Calculated properties

PBEsol+DMFT gives TiHf2N3 [P21/m, #11] a largest long-lived d-shell local moment in the paramagnetic state of 0.144 μ_B, a largest instantaneous d-electron local moment of 1.456 μ_B and a ratio of the quasiparticle effective mass to the band mass of 1.134.
PBEsol predicts that a neutral Sb vacancy (site 3 of 3) in Ga5InP3Sb3 [P1, #1] (24 atoms per supercell, pure elements as reference) has a defect formation enthalpy ΔH_f of 2.25 eV.
PBEsol gives a neutral Sb vacancy (site 1 of 3) in Ga3In4Sb7 [R3, #146] (28-atom simulation cell) (remark: doubtful) a total spin moment per cell of 0.215 μ_B and a maximum local spin moment of 0.027 μ_B.
HSE06 gives AlBP2 [Pmn21] a ΔE_f of -0.36 eV per atom.
HISS gives the (001) surface of Ba3CaMg [Cmcm] (9.3 Å film) an average DOS within approximately ±0.2 eV of the Fermi level of 1.201 states/eV per atom.
r2SCAN+SOC gives a neutral Si-on-Pt antisite in Ca2PtSi [R3m] (28-atom cell, from the pure elements) (remark: doubtful: it includes the strain energy of another functional's geometry) a defect formation enthalpy ΔH_f of 1.47 eV.
r2SCAN gives the (110) surface plane of AlIn5As3Sb3 [Amm2, #38] (thickness t = 8.2 Å) an E_vac − E_F of 4.20 eV.
HISS gives a Ru dopant on an Ir site in AlIrF6 [R-3, #148] (1 out of 4) a calculated gap between the highest occupied and lowest unoccupied levels of 4.117 eV, a total spin moment per cell of 1 μ_B and a maximum local spin moment of 0.754 μ_B.
PBEsol predicts that an Al dopant on a Co site in AuCo4Zr [F-43m, #216] (1 out of 16) has an average DOS within approximately ±0.4 eV of the Fermi level of 1.199 states/eV per atom, a spin polarization ratio near the Fermi energy of -57.92 % and a maximum local spin moment of 1.282 μ_B.
PBEsol predicts that Al3CrLa3Ge2 [P-62m, #189] (remark: without LO-TO splitting) has a highest phonon wavenumber at q = 0 (without LO–TO splitting) of 264 1/cm.
r2SCAN gives Mg2Cd2S3Se [Pmmm] a density of 4.687 g/cm3, an average distance from each atom to its closest neighbor of 2.684 Å, a lattice parameter a of 3.829 Å, a b-axis lattice constant of 5.416 Å, a c of 7.663 Å and a mean nearest-neighbour (NN) distance of cadmium for a coordination number of 6 of 2.709 Å.
MACE-MPA-0 (machine-learned potential) predicts that MoZr4C4 [I4/m, #87] has a ΔE_f of -0.71 eV per atom.
r2SCAN predicts that a neutral Ga vacancy in ordered FeGa0.5Al0.5 [Fm-3m, #225] (32 atoms per supercell, pure elements as reference) (remark: doubtful) has a defect formation enthalpy ΔH_f of -0.15 eV.
HSE06 predicts that Ga2ZnPdSr [I-4m2, #119] has an average DOS within approximately ±0.2 eV of the Fermi level of 0.444 states/eV per atom.
PBEsol gives Zn2Pd3Ti [P4/mmm, #123] an average DOS within approximately ±0.2 eV of the Fermi level of 0.544 states/eV per atom, a spin polarization ratio near the Fermi energy of -4.03 %, a VRH shear modulus G of 60.43 GPa, a Hill-averaged Young's modulus of 162.0 GPa, a single-crystal elastic constant C11 of 242.2 GPa and a single-crystal elastic constant C12 of 106.5 GPa.
HSE06 gives the (100) surface plane of ordered Cd0.2Zn0.8S [Imm2, #44] (thickness t = 5.8 Å) an E_vac − E_CBM of 3.33 eV.